Simulation summary

Task: estimate the DFT (PBEsol) result for beta-AlGaO3.
Answer: Ga–neighbour distance averaged over the 4 closest atoms 1.967 Å and Al–neighbour distance averaged over the 4 closest atoms 1.777 Å